Calculated properties

With DFT-HSE06, we obtain for Zr4InO2Se in P-6m2, no. 187 a DOS within ~0.2 eV of EF of 0.525 states/eV per atom. With DFT (LDA), we obtain for TiVS4 in P2/m a magnetic moment of 0.00 μB per atom. With DFT-HSE06, we obtain for InAl2P2As in I-4m2 (-3% biaxial strain in the (110) plane) a calculated direct gap Eg,dir of 2.277 eV, an E_strain of 16.14 meV per atom and a half-trace of the in-plane stress tensor (compression negative) of -3.872 GPa. Calculations on Cd2MgSTe2 in Imm2, no. 44 with DFT-HSE06 yield a calculated energy gap of 1.76 eV. Calculations on Ba2SeH2 in P-3m1, no. 164 (2 GPa) with DFT-PBEsol (remark: without LO-TO splitting) yield a top zone-centre optical mode of 778 cm⁻¹. With DFT-PBEsol, we obtain for La2Au3Ag in Pmm2, no. 25 a lowest ω_opt(Γ) (< 0 if imaginary) of 45.29 cm⁻¹. Calculations on zinc indium selenide (ZnIn2Se4) in P-42m, no. 111 ((001)-plane biaxial strain: -2%) with DFT-r2SCAN yield a calculated energy gap of 1.44 eV. Experiment gives unstrained ZnIn2Se4 (phase not stated) a band gap of 1.82 eV (single crystal, photoelectric measurements). Calculations on Y3GeC in Pm-3m, no. 221 with HISS yield an atomic volume of 22.1 Å3/atom.